| Compound | Space group | Case | Functional | Remark | Result |
|---|---|---|---|---|---|
| bilayer α-In2Se3 with AbBcA BaCcB stacking (tetrahedral sides facing away from each other) | - | layers pressed together at 4 GPa, registry given from bottom to top, anions as capital letters | HSE06 on r²SCAN+rVV10 geometries | not checked against measurements; a layer's own planes slip at some shifts, so it may keep its form only by symmetry | theoretical electronic band gap 1.1 eV |
| a-In–Ga–Zn–O with cation ratio In:Ga:Zn = 2:2:1 | - | O atom (bonded to 3 In and 1 Ga; 3.71 Å from the defect) at interstitial H (charge +1; as a hydroxyl; nearest metals Zn at 2.4 Å, Zn at 2.4 Å, In at 2.7 Å, In at 3.4 Å and Ga at 3.5 Å) | LAK on r²SCAN geometries | such values missed their lab check; a learned potential made the glass | ¹⁷O NMR quadrupolar coupling parameter C_Q 1.06 MHz |
| bare (0001) face of ruthenium | - | HfCl4 adsorbed on a full inhibitor layer of (dimethylamino)trimethylsilane (bound by SiMe3(NMe2) → SiC5H14N* + ½ H2; 1.9 per nm²), less one molecule per cell,, 1.57 nm² surface unit cell, gas-phase pressure of 10 Pa | transition-state theory on optB88-vdW//r²SCAN+rVV10 | not checked against measurements; with estimated vibrations | lg θeq for molecular adsorption at 250 °C, with no reactions considered 0.0 |
| polar orthorhombic (Pca21) HfO2 with Eu on 6.25% of the cation sites and compensating vacancies on 1.56% of the O sites | - | no applied stress, random alloy modelled by one Hf30Eu2O63 SQS, single-domain, axis convention: 1 the longest axis, 3 parallel to P on the fluorite-referenced branch | HSE | not checked against measurements | elastic stiffness C11 351 GPa; elastic stiffness C22 396 GPa; elastic stiffness C33 393 GPa; elastic stiffness C23 127 GPa; elastic stiffness C13 103 GPa; elastic stiffness C12 137 GPa |
| the aqueous equilibrium [Ru(H2O)6]²⁺ + C2H3O2⁻ ⇌ [Ru(C2H3O2)(H2O)5]⁺ + H2O | - | ligand, in any protonation state: acetate | ωB97M-V/SMD//B3LYP-D4 with no outer waters | this method missed its lab check; the method's mean absolute error on like measurements is 8.1 log units | log stability constant (log₁₀ K) at 25 °C 8.3; standard Gibbs free energy of reaction at 25 °C -47.3 kJ/mol |
| amorphous InGaZnO4 | - | O atom (bonded to 3 In and 1 Ga at 1.90 to 2.56 Å), defect-free, quenched sample 5 | HSE06 on r²SCAN geometries | such values missed their lab check; a learned potential made the glass | ¹⁷O NMR quadrupolar coupling parameter C_Q -2.25 MHz |
| cubic AlSb | F-43m, No. 216 | beryllium at the aluminum position (Be_Al), N_defect = 1e20 cm^-3, charge state -1, free-carrier scattering omitted | HSE06 (partly with r²SCAN force constants) + T-matrix and Boltzmann transport | the same calculation in r2SCAN missed its lab check on dopants that give free carriers; the defect's scattering is probably a little low | thermal conductivity (lattice part, 200 K) 73.2 W/m·K; thermal conductivity (lattice part, 400 K) 37.2 W/m·K; thermal conductivity (lattice part, 600 K) 24.0 W/m·K |
| an adlayer of atomic C on Ir(211) | - | 1.09 nm² cell | optB88-vdW//rev-vdW-DF2 | the surface itself rearranges; may be far too high, as forms that rebuild the surface were set aside | mean formation energy per adsorbate at 11.0 per nm², against CH4(g) and H2(g) 1.88 eV; mean formation energy per adsorbate at 14.6 per nm², against CH4(g) and H2(g) 2.18 eV |
| Si3Ge (P-4m2) with a substitutional B concentration of 3.8×10²⁰/cm³ (3.12% of Ge lattice sites) | - | neutral dopants arranged periodically in an ordered alloy, fixed undoped r2SCAN cell, without spin-orbit interaction | TASK on r²SCAN geometries | the same calculation in HSE06 missed its lab check | theoretical band-gap change ΔEg for jellium hole doping of the pure host to the same carrier concentration 0.008 eV; hole effective mass from the plasma frequency (undoped host in jellium, same p) 0.295 m_e; unscreened Drude plasma frequency of the pure host with equivalent jellium-compensated hole doping 1.33 eV |
| wet-etch step in which aqueous HF2⁻ cleaves the SiC or SiCO model cluster Si(CH2SiH3)F2-CH2SiH3 at the Si-C bond | - | plus 3 explicit H2O, etchant conc. 1 M, proceeding associatively | PBE0-D3(BJ)/SMD//B3LYP-D4 | this method missed its lab check; the change with temperature is unreliable | common logarithm of the transition-state theory (TST) rate per bond per second in 1 molar etchant at 80 °C -10.1 |
| amorphous SiOCN (hydrogen content 11 at.%, cell composition Si40O40N18C10H14) | - | reaction Si-O + H2O → Si-OH + H-O of one molecule with one Si-O bond, attack on one representative Si center with 2 O, 1 N and 1 C neighbors, breaking its 1.66 Å bond to the O that bridges 2 Si at 120° | rev-vdW-DF2 on r²SCAN+rVV10 geometries | not checked against measurements; the glass is a bond-switching model | ΔE(free molecule + empty glass → pre-reaction complex) -0.38 eV |
| α-Al2O3 | - | calcium at the aluminum position (Ca_Al), defects of charge -1, no scattering by free electrons or holes, mean over crystal directions | HSE06 (partly with r²SCAN force constants) + T-matrix and Boltzmann transport | the same calculation in r2SCAN missed its lab check on dopants that give free carriers; the defect's scattering is probably a little low | number density of defects degrading the 300 K lattice thermal conductivity by 10% 4.1e+19 per cm³; number density of defects degrading the 300 K lattice thermal conductivity by 50% 8.1e+20 per cm³ |